DFT results

Calculations on monoclinic Cd3Hg2Se3S2 [Cm] with HSE06 yield an excess enthalpy over a mechanical mixture of Imm2 Cd3Hg2Se5 and Imm2 Cd3Hg2S5 of 6.990 meV/atom.